DFT results

With binary-encounter-Bethe (BEB) theory on Hartree-Fock orbitals with an ωB97M-V threshold, we obtain for gaseous Ge(SiCl3)Cl3 (name: trichloro(trichlorosilyl)germane) (remark: not checked against measurements) a peak value of the total electron ionisation cross-section Q<sub>ion</sub> of 22.3 Å² and an electron impact energy at maximum σ<sub>ion</sub> of 72 eV.
Calculations on an isolated pair of neutral Nb atoms (lowest electronic state found) with scalar-relativistic r²SCAN yield a highest occupied orbital eigenvalue ε<sub>H</sub> at 1.3 Å of -3.80 eV, a highest occupied orbital eigenvalue ε<sub>H</sub> at 1.4 Å of -3.21 eV, a highest occupied orbital eigenvalue ε<sub>H</sub> at 1.5 Å of -2.84 eV, a highest occupied orbital eigenvalue ε<sub>H</sub> at 1.6 Å of -2.61 eV, a highest occupied orbital eigenvalue ε<sub>H</sub> at 1.8 Å of -3.57 eV and a highest occupied orbital eigenvalue ε<sub>H</sub> at 2 Å of -4.07 eV.
With LAK on r²SCAN geometries, we obtain for an In atom (bonded to 5 O; 2.89 Å from the defect) at interstitial H (charge +1; as a hydroxyl; nearest metals Zn at 2.4 Å, In at 2.7 Å, In at 2.9 Å, In at 2.9 Å and In at 2.9 Å) in a-In–Ga–Zn–O with cation ratio In:Ga:Zn = 5:1:3 (remark: such values missed their lab check, which had only other elements; a learned potential made the glass; includes a lasting rearrangement of the glass) a ¹¹⁵In NQCC (C_Q) of -214 MHz.
Calculations on the reaction HfCp(NMe2)3 → C11H22HfN3* + H* (by C-H scission; HfCp(NMe2)3 = (cyclopentadienyl)tris(dimethylamido)hafnium) at a full inhibitor layer of benzenethiol (bound by PhSH → C6H5* + S* + ½ H2; 2.0 per nm²) on bare tungsten(110) (1.48 nm² cell, gas at 10 Pa) with transition-state theory on rev-vdW-DF2//r²SCAN+rVV10 (remark: not checked against measurements; a product has no bond to the surface, and might desorb; assumes that the H is carried off; with estimated vibrations) yield a log10(r<sub>net</sub> / s⁻¹) per site at 150 °C, competing reactions neglected of -3.6, a log10(r<sub>net</sub> / s⁻¹) per site at 250 °C, competing reactions neglected of -4.3 and a log10(r<sub>net</sub> / s⁻¹) per site at 350 °C, competing reactions neglected of -4.7.
With DFT-r2SCAN, we obtain for Ti incorporated on the Hf sublattice in ferroelectric orthorhombic HfO<sub>2</sub> (net spin 2 μB at charge +2 and 1 μB at charge +1) (remark: the same atoms are lower as another defect; one charge would lose its carrier to a band; such values missed their lab check) an effective vibrational energy ħΩ of the charge +2 state along the +2/+1 configuration coordinate of 21 meV, a relaxation energy in charge state +1, from the equilibrium geometry of charge state +2 of 0.95 eV, a Huang–Rhys S of the final charge state +1 after a vertical transition at the geometry of charge state +2 of 27, an effective vibrational energy ħΩ of the charge +1 state along the +2/+1 configuration coordinate of 28 meV and a PL band width W(0 K) for electron capture by the +2 state of 0.46 eV.
With r²SCAN+rVV10, we obtain for WF<sub>6</sub> on the pristine bixbyite In<sub>2</sub>O<sub>3</sub> (111) surface (coverage 0.56 per nm², intact) (remark: at best metastable, as a reacted form is lower in r2SCAN+rVV10) a net Bader charge of the adsorbate of -0.44 e and a vacuum-level change caused by the adsorbate of 0.82 eV.
Calculations on Na on Zn's site in ZnInGaO4 [R3m] (ordered model, charge -1, no free-carrier scattering, 1e20 defects/cm³, averaged over directions) with HSE06 (partly with r²SCAN force constants) + T-matrix and Boltzmann transport (remark: the same calculation in r2SCAN missed its lab check on dopants that give free carriers; the defect's scattering is probably a little low; the change in the bonds probably reaches beyond the atoms calculated; the real, disordered material conducts heat much less well) yield a phonon heat conductivity at a temperature of 200 K of 39.3 W m-1 K-1, a phonon heat conductivity at a temperature of 400 K of 16.7 W m-1 K-1 and a phonon heat conductivity at a temperature of 600 K of 10.6 W m-1 K-1.
With PBEsol on r²SCAN geometries, we obtain for Sn_Ga at the (11-20) prismatic stacking fault in GaN [P6<sub>3</sub>mc] (with a shift of 1/2[1-101], charge +1) (remark: not checked against measurements) a ΔE<sub>seg</sub> (site adjacent to the fault plane, nearest position, negative = segregation favored) of -0.044 eV.